Calculated properties

Task: estimate the RPBE//rev-vdW-DF2 result for a N(CH3)2 adlayer on the Al/Cu-terminated (101) surface of θ-CuAl2 (surface cell area 1.41 nm²) (remark: not checked against measurements; the surface itself rearranges; may be far too high, as forms that rebuild the surface were set aside).
Answer: ΔEf per adsorbate at θ = 6.4 nm⁻² (ref. CH4(g), NH3(g), H2(g)) 3.18 eV

Task: estimate the RPBE//rev-vdW-DF2 result for an adlayer of dmap on Al-terminated Ni2Al3(10-11) (1.93 nm² cell, dmap: 1-dimethylamino-2-propoxide) (remark: not checked against measurements; a forced packing, past saturation).
Answer: average formation energy per adsorbate at a coverage of 4.7 nm⁻², relative to gas-phase CH4, H2O, NH3 and H2 6.20 eV

Task: estimate the RPBE//rev-vdW-DF2 result for an adlayer of RhCp on Rh(100) (1.16 nm² cell) (remark: not checked against measurements).
Answer: average formation energy per adsorbed species at 0.9 per square nanometre, referred to solid rhodium and the gases CH4 and H2 6.31 eV, average formation energy per adsorbed species at 1.7 per square nanometre, referred to solid rhodium and the gases CH4 and H2 5.72 eV, average formation energy per adsorbed species at 2.6 per square nanometre, referred to solid rhodium and the gases CH4 and H2 6.19 eV and average formation energy per adsorbed species at 3.4 per square nanometre, referred to solid rhodium and the gases CH4 and H2 6.22 eV